Simulation summary

Au4In2Sn3BiSb2 in I-42m; DFT (LDA) (remark: doubtful: it includes the strain energy of another functional's geometry); energy of mixing from Au2InSn2Sb and Au2InBi2Sb in the P-4m2 structure -1.775 meV/atom